First-principles data

r²SCAN predicts that Ir2CoVTaMgSb3 (Pna2_1) has a ρ_calc of 11.16 g/cm3, a formation energy with respect to competing phases of 364 meV atom⁻¹, a cohesive energy of 4.70 eV per atom and a density of states at the Fermi level of 0.24 per eV per atom. r2SCAN+rVV10 gives HgAu2AsP (Cmc2_1) a magnetization M of 0.00 μB/atom. r²SCAN gives the (20-23) surface of HfZr (P-6m2) a surface energy of 1.94 J m⁻². HSE gives CuB4As3S2 (I-4m2) a calculated band gap E_g of 1.18 eV. GGA-PBEsol gives Ti18Sc17N36 (I-4m2) a ρ_calc of 4.89 g/cm3, a formation energy with respect to competing phases of 38 meV atom⁻¹ and a density of states at the Fermi level of 0.27 per eV per atom. r²SCAN gives ordered Nb3Sn0.25Ge0.75 (P-1) a compression modulus of 178 GPa. Boltzmann equation in r2SCAN+rVV10, with Te's mass set to 79 gives Be3TeSe2 (Imm2) (temperature: 300, mass of: Te, mass: 79.0) a wave-like tunneling fraction of the lattice thermal conductivity at room temperature from the Boltzmann transport equation in r2SCAN with the mass of one element altered of 0.24 %, a four-phonon scattering fraction for heat-carrying modes at room temperature from the Boltzmann transport equation with r2SCAN and an altered atomic mass for one element of 9.1 %, a phonon MFP at 50% κ_L accumulation at room temperature from the r2SCAN BTE with the atomic mass of one element modified of 125.9 nm, a lattice thermal conductivity along the a axis at room temperature from the Boltzmann transport equation in r2SCAN with the atomic mass of one element changed of 82.93 W/(m·K), a b-direction κ_ph at room temperature from the Peierls–Boltzmann equation at the r²SCAN level, with one element assigned a different atomic mass of 75.74 W/(m·K) and a r²SCAN Boltzmann transport lattice thermal conductivity κ_lat along c at room temperature with an artificial mass for one element of 78.38 W/(m·K). r²SCAN predicts that Zr3GeB4 (P-6m2) has a compression modulus of 192 GPa. HSE predicts that CuPrRaS3 (Pnma) (remark: 4f levels left out) has a calculated min. direct gap of 1.82 eV. r2SCAN+U predicts that Ni3Mg2O5 (P2_1/m) has a ρ_calc of 5.49 g/cm3 and a formation energy with respect to competing phases of 33 meV atom⁻¹. r²SCAN gives kesterite SnBeCu2Se4 a volume of 21.5 Å3/atom. r2SCAN+rVV10 gives Bi4Tl3Na9 (Pm-3m) a compression modulus of 26 GPa.